crystal  case  method  remark  ΔE‡ (from the adsorbed state) [eV]  reverse barrier from the adsorbed products [eV]
α-cristobalite SiO$_2$(101) with 4.9 single Si-OH groups per nm²  reaction O-H* + Cr(acac)3 → O-Cr(acac)2* + Hacac (first ligand exchange), 1.63 nm² supercell  ωB97M-V//r2SCAN+rVV10  r2SCAN+rVV10 missed its lab check on barriers; the saddle may be that of another motion  1.27  1.14